DFT results

a-InGaZnO<sub>4</sub>, Zn atom (bonded to 3 O and 1 H; to 4 O without the defect; 2.00 Å from the defect) at an O vacancy holding one H (charge +1; as H on metal; the missing O was bonded to 1 In, 1 Ga and 1 Zn; nearest metals Ga at 1.7 Å, Zn at 2.1 Å, In at 2.3 Å, Zn at 2.8 Å and Zn at 3.0 Å) by HSE06 on r2SCAN geometries (remark: such values missed their lab check; a learned potential made the glass) → ⁶⁷Zn NQCC (C_Q) 42.2 MHz
a-Si<sub>3</sub>N<sub>4</sub> with 4.3 NH<sub>2</sub>/nm² and 4.3 NH/nm², reaction N-H* + butanal → N-(butanal·H)*, supercell area of 1.16 nm² by optB88-vdW//r2SCAN+rVV10 (remark: not checked against measurements; includes a surface proton's move; its edge-sharing tetrahedra may be unusually reactive; one patch of a glass that a learned potential made; the slab has a lower form) → reaction energy to the adsorbed products relative to the separated reactants (annealed surface) -0.24 eV
amorphous Ga-Zn oxide (Ga:Zn = 1:2), O atom (bonded to 2 Ga; 3.88 Å from the defect) at interstitial H (charge -1; as a hydroxyl; nearest metals Zn at 2.5 Å, Zn at 2.7 Å, Zn at 2.8 Å, Ga at 2.9 Å and Ga at 3.0 Å) by r2SCAN meta-GGA (remark: such values missed their lab check; a learned potential made the glass; it may ionize in a larger cell; metals trap two of the electrons, and in HSE06 such forms are almost never as stable as charge +1) → ¹⁷O C_Q -4.95 MHz, asymmetry parameter η of the electric field gradient tensor 0.80
bare (0001) face of cobalt, reaction SiMe2(NMe2)2 → C6H17N2Si* + H* (by C-H scission; SiMe2(NMe2)2 = bis(dimethylamino)dimethylsilane), supercell area of 0.84 nm² by rev-vdW-DF2//r2SCAN+rVV10 (remark: r2SCAN+rVV10 missed its lab check on barriers; crowded by its periodic images) → activation barrier from the adsorbed state 0.58 eV, apparent barrier (transition state vs. separated reactants) -0.52 eV
the gas-phase dissociative electron attachment e⁻ + Zr(tBu)Cl3 → Zr(tBu)Cl2⁻ (rearranged) + Cl by PBE0-D3(BJ)//ωB97X-D3(BJ) (remark: not checked against measurements; a ground state's spin is unsure) → E<sub>th</sub> (thermochemical, 0 K) 4.22 eV
the gas-phase reaction ZnMe(iBu) → ZnHMe + Me2C=CH2 by ωB97M(2)//PBE0-D3(BJ) (remark: not checked against measurements) → reaction enthalpy at 298 K 92.2 kJ mol⁻¹
(Ca, Si)-codoped w-Al<sub>0.67</sub>Sc<sub>0.33</sub>N with Ca on 2.08% and Si on 2.08% of cation sites, fully relaxed, single Al<sub>30</sub>Sc<sub>16</sub>SiCaN<sub>48</sub> SQS, single domain by HSE06 hybrid DFT (remark: not checked against measurements) → second-order elastic constant C11 306 GPa, second-order elastic constant C12 145 GPa, second-order elastic constant C13 132 GPa, second-order elastic constant C33 206 GPa, second-order elastic constant C44 101 GPa
surface reaction SiI<sub>3</sub>* → SiI<sub>2</sub>* + I* on the Si-terminated MnP-type RhSi(011) surface (axes b < a < c) by harmonic transition-state theory on rev-vdW-DF2 (remark: this method missed its lab check on barriers; no saddle, as the path falls straight to the products; a reactant or product has no intact minimum) → log10 of the backward rate constant in site⁻¹ s⁻¹ at 300 °C and unit coverages 7.4
the aqueous cleavage of the Si-O bond of Si(OH)2-O in the ring Si(OH)2O(SiH2O)4 (a cluster model of SiO2) by HF with H3O⁺, 3 further explicit waters, etchant at 1 mol/L, its parts already together, associative path by PBE0-D3(BJ)/SMD//B3LYP-D4 (remark: this method missed its lab check) → ΔG of the reactant complex vs. separated reactants (25 °C) 16.8 kJ mol⁻¹, G(TS1) − G(separated reactants) for Si–F bond formation with H transfer at 25 °C 66.2 kJ mol⁻¹, relative free energy ΔG of the adduct IM1 at 25 °C (separated reactants taken as zero) 44.7 kJ mol⁻¹, ΔG‡(TS2, H transfer) measured from the separated reactants at 25 °C 49.5 kJ mol⁻¹, ΔG of the second intermediate vs. separated reactants (adduct, 25 °C) 27.9 kJ mol⁻¹, ΔG‡ of TS3 (step with 2 H transfers) with respect to the separated reactants at 25 °C 39.3 kJ mol⁻¹
a-InGaO (In:Ga = 2:1), O atom (bonded to 4 In and 1 Ga; 3.07 Å from the defect) at an O vacancy (charge 0; the missing O was bonded to 4 In; nearest metals In at 1.9 Å, In at 2.1 Å, In at 2.2 Å, In at 2.6 Å and In at 3.6 Å) by r2SCAN meta-GGA (remark: such values missed their lab check; a learned potential made the glass; it may ionize in a larger cell) → ¹⁷O C_Q 0.82 MHz, asymmetry parameter η of the electric field gradient tensor 0.18
HfCl<sub>3</sub> + Br channel of gas-phase HfCl<sub>3</sub>Br dissociation by ωB97M-V//ωB97X-D3(BJ) (remark: not checked against measurements) → bond dissociation energy at 0 K 4.45 eV
vacuum-separated HfO<sub>2</sub> (-111) slab containing 5 cation layers and constructed from the monoclinic structure (space group P21/c), 1 O_ads (peroxide)/44 Å² on each face by r2SCAN+rVV10 (remark: not checked against measurements) → γ<sub>surf</sub> (mean of both faces, relative to the crystal and free O2 at 0 K) 1.6 J m-2, ΔE vs. bulk m-phase (P21/c) and free O<sub>2</sub> at 0 K 426.8 meV per cation, ΔE<sub>rxn</sub> for bare film + O<sub>2</sub> → surface peroxide, per O added (negative if exothermic) 0.176 eV, absolute value of the vacuum-level discontinuity across the film 0.00 eV, ionisation potential shift relative to the clean slab (measured from the bulk valence band maximum, averaged over the two faces) 0.19 eV